First-principles data

| Formula | Case | Method | Remark | Result |
|---|---|---|---|---|
| Ru(0001) with no preadsorbed species | band of the C-C stretch of CH bonded to two C and Ru (mixed with the C-C stretch of CH bonded to two C; the lower in wavenumber of 2 such; one mode per cell) at the reacting site before the step C5H5* + H* → CpH (earlier: CpH dissociates at a bond to H), lateral cell size 1.0 nm² | rev-vdW-DF2 | - | mean length of the stretching bonds 1.465 Å |
| α-cristobalite SiO2(101) surface with 4.9 single silanol groups per nm² | band of the antisymmetric Si-C stretch of CH3 bonded to Si (mixed with the rock of CH3 bonded to Si; one mode per cell) at the reacting site before the step O-SiMe3* + InMe3 → O-InMe2* + SiMe4 (earlier: SiMe3(NMe2) binds at O-H and loses NMe2 as HNMe2), lateral cell size 1.6 nm² | rev-vdW-DF2 | - | mean length of the stretching bonds 1.871 Å |
| hydroxylated (-111)-oriented monoclinic HfO2 surface with 2.3 × 10¹⁴ terminal and 2.3 × 10¹⁴ bridging OH per cm² | band of the symmetric Mo-O stretch of O bonded to Hf and Mo (one mode per cell) at the reacting site after the step O-H* + O-MoO2Cl* → (O)2MoO2* + HCl (earlier: MoO2Cl2 binds at O-H and loses Cl as HCl), lateral cell size 1.3 nm² | DFT-PBEsol | other bonds also changed, which the equation doesn't show; the product may have lower forms | mean length of the stretching bonds 1.817 Å |
| otherwise H-covered Si(110) | band of the Si-H stretch of SiH bonded to three Si (4 modes per cell) beside the reacting site before the step GaCl3(g) → GaCl2* + Cl* (at two bonded surface atoms (bare Si and bare Si)), 1.3 nm² cell | r2SCAN+rVV10 | - | mean length of the stretching bonds 1.495 Å; Cartesian force constant between the bond's two atoms (along the bond) 15.8 eV/Å² |
| bare (0001) surface of β-Si3N4 | band of the N-C stretch of CH2 bonded to C and N (mixed with the N-C stretch of CH3 bonded to N; the highest in wavenumber of 4 such; one mode per cell) at the reacting site after the step Hf(NEtMe)4 → Hf(NEtMe)3* + NEtMe*, lateral cell size 1.5 nm² | r2SCAN+rVV10 | the product may have lower forms | mean length of the stretching bonds 1.452 Å; Cartesian force constant between the bond's two atoms (along the bond) 18.6 eV/Å²; share of the named motion in the band 43 % |
| Ir(111) with no preadsorbed species | band of the symmetric C-H stretch of CH3 bonded to Pt (3 modes per cell) at the reacting site after the step Pt(MeCp)Me3 → C9H15Pt* + H* (Pt(MeCp)Me3 dissociates at a C-H bond of the ring's methyl), lateral cell size 1.0 nm² | rev-vdW-DF2 | the product may have lower forms | mean length of the stretching bonds 1.100 Å |
| Rh(111) with no preadsorbed species | band of the symmetric N-H stretch of NH2 bonded to two Rh (2 modes per cell) at the reacting site after the step N2H4 → NH2* + NH2* (N2H4 dissociates at its N-N bond), lateral cell size 1.0 nm² | rev-vdW-DF2 | the product may have lower forms | mean length of the stretching bonds 1.027 Å |
| amorphous InGaZnO4 with 6.9 OH per nm² | band of the O-H stretch of weakly hydrogen-bonded OH bonded to In and Zn (one mode per cell) at the reacting site after the step O-H* + O-SiH2(NEt2)* → (O)2SiH2* + HNEt2 (earlier: SiH2(NEt2)2 binds at O-H and loses NEt2 as HNEt2), 1.2 nm² cell | DFT-PBEsol | one small patch, and a learned potential made the glass; the product may have lower forms | mean length of the stretching bonds 0.983 Å |
| hydroxylated α-Al2O3(0001), with 15.3 bridging OH per nm² | band of the O-H stretch of OH bonded to two Al (one mode per cell) at the reacting site after the step O-SiMe3* + Al2Me6 → O-Al2Me5* + SiMe4 (earlier: SiMe3(NMe2) binds at O-H and loses NMe2 as HNMe2), 1.4 nm² cell | rev-vdW-DF2 | the product may have lower forms | mean length of the stretching bonds 0.968 Å |
| hydroxylated hexagonal La2O3(0001), with 10.0 OH per nm² | band of the O-H stretch of OH bonded to three La (the lower in wavenumber of 2 such; one mode per cell) at the reacting site before the step O-H* + MoO2Cl2 → O-MoO2Cl* + HCl, 1.2 nm² cell | r2SCAN+rVV10 | one of several forms of this termination | mean length of the stretching bonds 0.964 Å; Cartesian force constant between the bond's two atoms (along the bond) 48.8 eV/Å² |
| bare Mo(110) | band of the C-O stretch of O bonded to C and three Mo (one mode per cell) at the reacting site after the step W(CO)6 → W(CO)5* + CO*, 1.1 nm² cell | rev-vdW-DF2 | the product may have lower forms | mean length of the stretching bonds 1.355 Å |